Computed values

1. Rh₂IrPt (#166): r²SCAN CIELAB lightness L* 92, CIELAB a* -1, CIE 1976 b* coordinate 3, colour coordinate C* (CIELAB) 3
2. Ca₃MgIn₂ (#65): r²SCAN CIELAB lightness L* 81, CIELAB a* -2, CIE 1976 b* coordinate -1, colour coordinate C* (CIELAB) 2
3. Rh4AlSi3 (R3): r²SCAN CIELAB lightness L* 71, CIELAB a* 0.00, CIE 1976 b* coordinate -5, colour coordinate C* (CIELAB) 5
4. LaPtAl₁₁ (#12): r²SCAN CIELAB lightness L* 90, CIELAB a* 0.00, CIE 1976 b* coordinate 3, colour coordinate C* (CIELAB) 3
5. CaLa₂Se₃ (#71): r2SCAN+rVV10 CIELAB lightness L* 48, CIELAB a* -5, CIE 1976 b* coordinate 19, colour coordinate C* (CIELAB) 19
6. Sc₂MgAl₉ (#123): r²SCAN CIELAB lightness L* 87, CIELAB a* -2, CIE 1976 b* coordinate 1, colour coordinate C* (CIELAB) 2
7. Sr₂Pd₄Ge₃As (#115): r²SCAN CIELAB lightness L* 83, CIELAB a* -3, CIE 1976 b* coordinate 21, colour coordinate C* (CIELAB) 22
8. Sc₃NiZn₂ (#123): r²SCAN CIELAB lightness L* 71, CIELAB a* -1, CIE 1976 b* coordinate 0.00, colour coordinate C* (CIELAB) 1
9. La2MgRh4Ge3 (P-4m2): r²SCAN CIELAB lightness L* 76, CIELAB a* -5, CIE 1976 b* coordinate 1, colour coordinate C* (CIELAB) 5
10. Pd₂Ag₃Au₄ (#12): r²SCAN CIELAB lightness L* 79, CIELAB a* 2, CIE 1976 b* coordinate 5, colour coordinate C* (CIELAB) 5
11. Y2MgCu2 (P4/mbm): r²SCAN CIELAB lightness L* 78, CIELAB a* 3, CIE 1976 b* coordinate 2, colour coordinate C* (CIELAB) 4
12. Ba₂InAl (#38): r²SCAN CIELAB lightness L* 72, CIELAB a* 1, CIE 1976 b* coordinate 1, colour coordinate C* (CIELAB) 2
13. ThSc₂ (#166): r²SCAN CIELAB lightness L* 86, CIELAB a* -4, CIE 1976 b* coordinate 0.00, colour coordinate C* (CIELAB) 4
14. HfZrPt₆ (#194): r²SCAN CIELAB lightness L* 79, CIELAB a* 1, CIE 1976 b* coordinate -1, colour coordinate C* (CIELAB) 2
15. Ti₄C₂O (#12): r²SCAN CIELAB lightness L* 74, CIELAB a* 4, CIE 1976 b* coordinate 8, colour coordinate C* (CIELAB) 9
16. SrPt2SnGe (P4/nmm): r²SCAN CIELAB lightness L* 82, CIELAB a* -1, CIE 1976 b* coordinate 6, colour coordinate C* (CIELAB) 6
17. BaRuSi (#129): r²SCAN CIELAB lightness L* 64, CIELAB a* -1, CIE 1976 b* coordinate -5, colour coordinate C* (CIELAB) 5
18. PtSbP (P21/c): r²SCAN CIELAB lightness L* 78, CIELAB a* 0.00, CIE 1976 b* coordinate -1, colour coordinate C* (CIELAB) 1
19. Zr₂TiInO (#123): r²SCAN CIELAB lightness L* 80, CIELAB a* -2, CIE 1976 b* coordinate 4, colour coordinate C* (CIELAB) 4
20. Co₃Ni (#123): r²SCAN CIELAB lightness L* 83, CIELAB a* 3, CIE 1976 b* coordinate 1, colour coordinate C* (CIELAB) 3
21. CaPd₄Si₂ (#136): r²SCAN CIELAB lightness L* 82, CIELAB a* 3, CIE 1976 b* coordinate 6, colour coordinate C* (CIELAB) 6
22. MgRhPtAl (F-43m): r²SCAN CIELAB lightness L* 77, CIELAB a* 0.00, CIE 1976 b* coordinate 13, colour coordinate C* (CIELAB) 13
23. WNi₆Sb (#25): r²SCAN CIELAB lightness L* 82, CIELAB a* 0.00, CIE 1976 b* coordinate 0.00, colour coordinate C* (CIELAB) 0.00
24. SrW₆S₈ (#148): r²SCAN CIELAB lightness L* 69, CIELAB a* -5, CIE 1976 b* coordinate -2, colour coordinate C* (CIELAB) 6